Simulation summary

We ran LDA on LiAuS (Cmcm) and found that its electron effective mass is 0.39 m_e. We ran HISS on Hg3Zn3S2Te4 (P3m1) and found that its electron effective mass is 0.09 m_e.